First-principles data

With DFT-r2SCAN, we obtain for La3SbO7 (Cmcm) a shear modulus of 69 GPa and a Young's modulus of 175 GPa. Calculations on VO(OH) (I4/m) with DFT-PBEsol (remark: the magnetic order is undecided) yield a largest atomic moment of 1.40 μB, a magnetisation of 0.59 T, a size of the spin polarisation at Fermi level of 97 % and a lead of parallel spins over the best other order of 3 meV per magnetic atom. Calculations on Ag2Cd2Be2AlBS8 (P-4) with r2SCAN+rVV10 yield a formation energy of -0.79 eV/atom. In experiments on Na2Ge2Se5 (orthorhombic, first modification), the density is 4.07 g/cm³ (X-ray density). Calculations on Na2Ge2Se5 (Cmcm) with r2SCAN+rVV10 yield a density of 3.97 g/cm³, an energy above competing phases of 14 meV/atom and a cohesive energy of 3.35 eV/atom.